DFT results

BaSrSiS<sub>4</sub> (P2<sub>1</sub>/m, No. 11) was studied in r²SCAN+rVV10, where its stiffness matrix element C<sub>46</sub> equals -3.8 GPa.